Compound  Space group  Case  Method  Remark  Result
SiGeN$_2$O  No. 4  (100) facet, 19.1 Å thick film  r2SCAN  -  EA 3.34 eV
bismuth aluminum sulfide (BiAlS$_3$)  No. 156  2D sheet, number of layers: 2  HSEsol  doubtful  VBM depth below vacuum 4.52 eV